{"compound": "cesium thallium niobium telluride (CsTl₂NbTe₄)", "space_group": "I4̄2m", "system": "(100) face, 12.3 Å film", "method": "HISS", "theoretical band gap [eV]": 1.96}
{"compound": "NpO₂F₂ (neptunyl fluoride)", "space_group": "R3̄m", "system": "isolated sheet, 1 layer", "method": "HSE12s", "theoretical band gap [eV]": 4.81}
{"compound": "Ta2SnO6", "space_group": "C2/m", "system": "(010) surface, 3.8 Å film", "method": "HISS", "theoretical band gap [eV]": 3.38}
{"compound": "Mo2 S2 Se1 Te1", "space_group": "Pm", "method": "HSE06+D3(BJ)", "theoretical band gap [eV]": 1.18}